r2SCAN+rVV10 run on C14H15BrClN3O3 (P-1, No. 2) finished: energy spacing of the two uppermost valence bands = 0.26 eV